gaseous TiHCl⁺, cation of: chlorohydridotitanium by ωB97M-V//ωB97X-D3(BJ) -> ground-state spin multiplicity 2
amorphous In2O3 (a-In2O3), In atom (bonded to 6 O; 3.46 Å from the defect) at interstitial H (charge +1; as a hydroxyl; nearest metals In at 2.6 Å, In at 2.6 Å, In at 2.6 Å, In at 3.1 Å and In at 3.5 Å) by r2SCAN (remark: such values missed their lab check, which had only other elements; a learned potential made the glass) -> quadrupole coupling C_Q of ¹¹⁵In -202 MHz, field-gradient asymmetry η 0.31
amorphous phase of InGaZnO4 (3 K/ps quench), O atom (bonded to 1 In, 1 Ga and 1 Zn; to 1 Ga and 3 Zn without the defect; 1.67 Å from the defect) at interstitial H (charge -1; as a hydroxyl; nearest metals Ga at 2.4 Å, Zn at 2.5 Å, Ga at 2.5 Å, Zn at 2.7 Å and Zn at 2.8 Å) by HSE06 on r2SCAN geometries (remark: such values missed their lab check; a learned potential made the glass; it may ionize in a larger cell; metals trap two of the electrons, and in HSE06 such forms are almost never as stable as charge +1; includes a lasting rearrangement of the glass) -> quadrupole coupling C_Q of ¹⁷O 3.92 MHz
4H-SiC, Er at the C position, on the 2a site with 4 Si neighbours at a mean 1.89 Å by r2SCAN with HSE06 band edges (remark: a charge may not be stable; an unsure finite-size correction; the host's gap may be too narrow; this method missed its lab check; 4f levels left out) -> transition level above valence band (+5/+4) 0.04 eV, transition level below conduction band (+5/+4) 3.10 eV
boron on Si sites in the tetragonal WSi2(110) / Ta-terminated WC-type TaN(0001) coincidence interface, one solute atom per 0.71 nm², matched at 4:9 surface cells, rotated by 0.2°, TaN strained by 3.1% and 2.3% by r2SCAN (remark: this method missed its lab check; an idealized interface, with no sites tried inside the TaN; the host has moments that may be an artifact; the conductor would break within itself first) -> Rice-Wang change in the work of separation per solute atom (negative if embrittling) (solute on the WSi2 fracture surface) 0.96 eV, change in the work of separation per area (solute on the WSi2 fracture surface) 0.22 J/m²
Ru(0001)/amorphous HfO2/Ru(0001) MIM structure, interface 1 by r2SCAN (remark: one small model of the interface; the same calculation in HSE06 failed its lab check) -> electron barrier from the Fermi level to the oxide's CBM 1.87 eV
Sr adatom on free-standing single-layer hexagonal BN with a four-atom vacancy (one N plus its three nearest neighbours) and 6 O-substituted rim atoms, where it lands by r2SCAN+rVV10 (remark: this method missed its lab check) -> distance from the sheet's mid-plane 0.01 Å
Ce-doped tetragonal HfO2 (P42/nmc) with 6.25% of the cation sites substituted, clamped to the polar phase's (111) plane at 0% biaxial strain, in its own lowest orientation, one quasi-random Hf30Ce2O64 cell by r2SCAN+rVV10 -> effective coordination number of Ce 7.5, mean bond length of Ce 2.290 Å, effective coordination number of Hf 6.6, mean bond length of Hf 2.140 Å, effective coordination number of O 3.3, mean bond length of O 2.148 Å
Pca2₁ Hf0.5Zr0.5O2 with 6.25% Lu on cation sites, compensated by vacancies on 1.56% of O sites, stress-free, one quasi-random Hf15Zr15Lu2O63 cell, uniform polarization reversal with oxygen crossing the cation planes, through Pbcm by r2SCAN+rVV10 (remark: not checked against measurements) -> switching barrier 151.0 meV per formula unit, energy of the reversed state relative to the start, with the dopants left in place 3.1 meV per formula unit, spontaneous polarization (half the charge switched along c) 66.5 μC/cm²
non-crystalline SiC hydrogenated to 42 at.% H (cell formula Si40C44H60), reaction Si-H + NH3 → Si-NH2 + H2 of one molecule with one Si-H bond, at one 1.48 Å bond picked as typical, with the attacked Si bonded to 1 H, 1 C and 2 Si, and the leaving H to 1 Si by r2SCAN+rVV10 (remark: this method missed its lab check on reaction energies; the glass is a bond-switching model) -> reaction energy (from the free gas and the empty glass, with the by-product removed to the gas, negative if favourable) 0.28 eV
the reaction SiN(C(CH3)(NCH3))(CH3)* → Me-amd* + Si* on Ru(10-15), Me-amd: N,N'-dimethylacetamidinate by rev-vdW-DF2 (remark: this method missed its lab check) -> activation barrier from the adsorbed reactant 0.45 eV
bare Cu(111), reaction HfCp(NMe2)3 → Hf(C5H5)(NMe2)2* + NMe2* (HfCp(NMe2)3 = (cyclopentadienyl)tris(dimethylamido)hafnium) at a full inhibitor layer of 1-octanethiol (bound by OctSH → C8H17S* + ½ H2; 6.1 per nm²), less one molecule per cell,, 1.48 nm² cell by r2SCAN+rVV10 (remark: not checked against measurements; a lower path may exist; a surface atom is drawn up, over an unknown barrier; an inhibitor lifts off the surface, over an unknown barrier; from a constrained structure, not a true saddle; includes a rearrangement of the surface; the inhibitors move aside, over an unknown barrier) -> transition-state energy (relative to the separated reactants) 6.39 eV, activation barrier (from the adsorbed state) 6.96 eV, shift of the transition-state energy by the inhibitor (inhibited less uninhibited surface, each at its best site) 7.16 eV
N occupying the oxygen site in amorphous 4:2:3 In-Ga-Zn oxide, at an O site originally bonded to Zn at 2.08 Å, In at 2.11 Å, In at 2.18 Å, In at 2.21 Å by r2SCAN (remark: a learned potential made the glass; not checked against measurements, and a related check on crystals missed; the RPA puts such levels lower in energy; one site in one model) -> transition level below conduction band (+1/-1) 0.58 eV
a Si dangling bond (backed by three N) with added Cl near the interface of SiO2 on Si3N4, 6.8 Å into the amorphous Si3N4 from interface 1 by HSE06 (remark: one site in one model; a metastable level; the glass itself may hold the carrier; a lower structure may be missing; this method missed its lab check) -> transition level above valence band of amorphous Si3N4 (+1/0) 0.23 eV
zinc blende AlN with Ga on 16.7% of the cation sites, stress-free, one quasi-random Al40Ga8N48 cell by r2SCAN+rVV10 (remark: not checked against measurements) -> energy relative to the wurtzite phase 38.2 meV per formula unit
alpha-Al2O3, Ga at the Al position, charge -2, Ga relaxed off the site, no free-carrier scattering, averaged over directions by HSE06 (partly with r2SCAN force constants) + T-matrix and Boltzmann transport (remark: the same calculation in r2SCAN missed its lab check on dopants that give free carriers; the defect's scattering is probably a little low; may not be converged in the phonon mesh) -> threshold defect concentration (lowering the lattice thermal conductivity at 300 K by 10%) 1.8e+19 cm⁻³, threshold defect concentration (lowering the lattice thermal conductivity at 300 K by 50%) 3e+20 cm⁻³